According to HISS, SrNiP (No. 187) (on the lattice of SrPtP) has a D(E) averaged from about 0.2 eV below to about 0.2 eV above EF of 0.340 states/eV per atom and a spin polarisation of the electronic states near the Fermi level of -23.59 %. According to PET-OMat-S (machine-learned potential), LiFeF6 (R-3) (remark: without LO-TO splitting) has a highest-frequency Γ mode without LO–TO splitting of 611 cm-1. At the PET-MAD-S 1.6 (machine-learned potential) level, W₂Nb₂GeSi₇ (No. 99) shows an elastic stiffness constant C44 of 186.7 GPa, a VRH Poisson's ratio of 0.151, a longitudinal wave velocity of the polycrystalline aggregate of 6.933 km/s, a S-wave velocity of the polycrystalline material of 4.445 km/s and an elastic-constant Debye temperature TD of 601.9 K. At the r2SCAN+rVV10 level, CeSnO₄ (No. 123) shows a mixing energy relative to CeO₂ and SnO₂ in the Fm3̄m structure of 126.1 meV atom⁻¹. According to HISS, La₂Al₂Se₃S (No. 6) has a S-wave velocity of the polycrystalline material of 2.820 km/s and an elastic-constant Debye temperature TD of 323.5 K. According to HSE06 hybrid DFT, CaAl₂O₄ (monocalcium aluminate) (No. 11) (+1.6% biaxial strain in the (001) plane) (remark: without LO-TO splitting) has a highest-frequency Γ mode without LO–TO splitting of 708 cm-1. According to HSE06 hybrid DFT, ZrNbMoP₃ (No. 146) (on the lattice of TaNbMoP3) (remark: without LO-TO splitting) has a highest-frequency Γ mode without LO–TO splitting of 436 cm-1. At the DFT (PBEsol) level, Zr3As (Pm-3n) shows a D(E) averaged from about 0.2 eV below to about 0.2 eV above EF of 1.291 states/eV per atom, a Hill shear modulus of 38.95 GPa, a Young's modulus (Voigt–Reuss–Hill average) of 105.0 GPa, an elastic stiffness constant C11 of 217.3 GPa, an elastic stiffness constant C12 of 63.67 GPa and an elastic stiffness constant C44 of 23.81 GPa. At the DFT (PBEsol) level, HfRuRh2B (P4/mmm) (remark: without LO-TO splitting) shows a highest-frequency Γ mode without LO–TO splitting of 628 cm-1. According to DFT-LDA, Ba₂Ga₂O₅ (No. 12) has a calculated band-gap energy of 2.8 eV. According to TPSS, BaCaSbBr (No. 166) (remark: doubtful) has a hole effective mass mh* harmonically averaged over directions of 1.744 m_0. According to OFR2, CsRb2ReO4 (I-4) (remark: doubtful) has an electron effective mass of 2.61 m_0. According to HSE06 hybrid DFT, HfNbN₂ (No. 25) has a calculated band-gap energy of 0.0 eV. According to r2SCAN meta-GGA, SrMoF₆ (No. 87) (-2% uniaxial strain along [110]) has a net magnetization of 0.2 μB/atom. At the HSE06 hybrid DFT level, rhombohedral barium titanate (No. 160) shows a calculated lowest direct bandgap of 4.130 eV. Measurements on BaTiO3 (tetragonal, P4mm) find a smallest direct gap of 3.05 eV (single crystal, 298 K, from k^2 extrapolation, optical absorption edge). According to r2SCAN meta-GGA, SrVF6 (R-3m) (on the lattice of BaVF6) has a highest spin magnetic moment among all atomic sites of 0.850 μ_B. At the HSEsol level, o-hafnium oxide (No. 29) (+1.2% shear strain between [100] and [010]) shows a calculated band-gap energy of 5.9 eV. In the lab, unstrained HfO2 (phase not stated) shows a band gap of 5.9 eV. According to DFT (PBEsol), CdSiF₆ (No. 225) (at 16 GPa) (remark: doubtful: two programs disagree under PBEsol; without LO-TO splitting) has a highest-frequency Γ mode without LO–TO splitting of 836 cm-1. At the HSE06 hybrid DFT level, Sr₆Bi₃IBr₂ (No. 12) shows a volume per atom of 39 Å³ per atom. At the HSE06 hybrid DFT level, Pd₂Cd₃ (No. 164) (remark: without LO-TO splitting) shows a highest-frequency Γ mode without LO–TO splitting of 173 cm-1. At the r2SCAN meta-GGA level, TaPt₂Ag (No. 139) (on the lattice of HfPt2Ag) shows a mean nearest-neighbour (NN) spacing of 2.844 angstrom and a ⟨d⟩ from the Ta site to its 12 NNs of 2.862 angstrom. According to rev-vdW-DF2, TiSnPtSe₆ (No. 156) (+1.2% biaxial strain in the (0001) plane) has a volume per atom of 24 Å³ per atom. According to Stillinger-Weber (force field), ordered HgTe₀.₇₅Se₀.₂₅ (No. 215) has a volume per atom of 32 Å³ per atom. According to CHGNet 0.3.0 (machine-learned potential), La₂Sc₃P₄As (No. 44) (+2.4% biaxial strain in the (010) plane, other dimensions held) has a frequency of the lowest Γ-point optical mode (negative values denote imaginary frequencies) of 42.35 cm-1.